Formula & Case & Method & Remark & EA [eV] \\
\hline
SSeSnZn & free-standing 2D crystal, in-plane uniaxial ε = +2%, ⊥ shortest lattice translation, other dimensions kept constant & PW91 & doubtful & 4.7 \\
BiSbSe2Te & free-standing 2D crystal, biaxial strain ε∥ = +1.5% & HSE06@PBE & - & 4.6 \\
S3SeSn2 & free-standing 2D crystal, biaxial strain ε∥ = +0.75% & r²SCAN & - & 5.4 \\
GeBiSbTe4 & sheet & DFT-LDA & doubtful & 4.9 \\
Hf2S4Se3TeTi2 & free-standing 2D crystal, uniaxially strained by +0.75% along a shortest lattice vector & r²SCAN & doubtful & 5.4 \\
InS & sheet & HSE & - & 4.0 \\
SeTeV & free-standing 2D crystal, biaxial strain ε∥ = -1% & GGA-PBE & - & 5.0 \\
S2W & free-standing 2D crystal, using the WSe2 cell parameters & GGA-PBE & - & 4.6 \\